DFT results

crystal, space group, theory, remark, ΔE_mix vs. Pmn21 NbTiS4 and Pmn21 NbMoS4 [meV/atom]
monoclinic Nb2TiMoS8, #6, DFT (PBEsol), doubtful: the cell and its end members may not have kept one structure, 12.20